{"formula": "In2BiSb", "sg": "P2_1/m", "case": "under biaxial strain of +1.5% in the (100) plane, other dimensions fixed", "xc": "DFT-PBEsol", "⟨d_NN⟩ [Å]": 3.062, "minimum first-shell distance around Sb [Å]": 3.041, "d_max from Sb to its first coordination shell [Å]": 3.051}